First-principles data

According to DFT-r2SCAN, interstitial O near the SiO2 interfaces with the +c and −c polar faces of 4H-SiC (interface model 3) (5.6 Å inside 4H-SiC at interface 1 with SiO2 (Si face, (0001)), bonds to 1 C plus 2 Si in the +2 charge state and to 4 Si in the -2 charge state) (remark: one site in one model; one charge is only metastable; a charge may be bound only by the small cell; the same calculation in HSE06 missed its lab check) has a defect level (0/-1) above EV of 4H-SiC of 3.07 eV.